HfVPd2Ni4Ge4 in I4mm; GGA-PBE (remark: doubtful: it includes the strain energy of another functional's geometry); energy of mixing from HfPdNi2Ge2 and VPdNi2Ge2 in the P4mm structure: 9.048 meV/atom